Computed values

Be on B's site next to interstitial H in BN (F-43m) (charge -1, spin 1/2, about C3v symmetry, nucleus: N with 3 B at 1.52 Å and 1 Be at 1.64 Å, 3.13 Å from the atom with the most spin) was studied in r2SCAN on HSE06 geometries (remark: this charge is never the stable one), where its quadrupole coupling eQVzz/h of ¹⁴N equals -2.12 MHz and its net spin on the atom (in its Voronoi cell) equals 0.010 electrons.

Within r2SCAN on HSE06 geometries, a complex of substitutional germanium on the aluminum site and a nitrogen interstitial in wurtzite AlN (P63mc) (charge -1, spin 1/2, about Cs symmetry, nucleus: N with 3 Al at 1.87 to 1.89 Å and 1 Ge at 1.96 Å, 1.96 Å from the atom with the most spin, mean of 2 alike) (remark: this charge is never the stable one) is found to have a quadrupole coupling eQVzz/h of ¹⁴N of 1.38 MHz and a net spin on the atom (in its Voronoi cell) of 0.130 electrons.

Within r2SCAN on HSE06 geometries, a complex of substitutional calcium on the gallium site and substitutional cadmium on the gallium site in wurtzite GaN (P63mc) (charge -1, spin 1/2, about Cs symmetry, nucleus: N with 4 Ga at 1.93 to 1.96 Å, 2.91 Å from the atom with the most spin, mean of 2 alike) is found to have a quadrupole coupling eQVzz/h of ¹⁴N of 0.31 MHz and a net spin on the atom (in its Voronoi cell) of 0.040 electrons.

Within r2SCAN on HSE06 geometries, Hg on Si's site in β-Si3N4 (P63/m) (charge 0, spin 1, about Cs symmetry, nucleus: N with 3 Si at 1.72 to 1.73 Å, 4.79 Å from the atom with the most spin, mean of 2 alike) is found to have a quadrupole coupling eQVzz/h of ¹⁴N of -1.99 MHz and a net spin on the atom (in its Voronoi cell) of 0.063 electrons.